Simulation summary

[HSE06 hybrid DFT] YCrPt6 (P4/mmm): net magnetic moment = 0.26 μB per atom
[DFT (PBEsol)] BaFeO6SbSr (#216): net magnetic moment = 0.50 μB per atom
[BEEF-vdW] Sc2MnNi2 (Immm) (remark: not the ground state): net magnetic moment = 0.65 μB per atom
[HSE06 hybrid DFT] Mg2N4PTi (#42): net magnetic moment = 0.00 μB per atom
[HSE06 hybrid DFT] Ba2Cr2Cu2S5Te (#6): net magnetic moment = 0.50 μB per atom
[r2SCAN meta-GGA] Al4CoNb2 (#8), FM: net magnetic moment = 0.22 μB per atom
[rVV10] Co6CrSn (#123) (remark: doubtful): net magnetic moment = 0.49 μB per atom
[TM] AsGeNiZr (#129): net magnetic moment = 0.07 μB per atom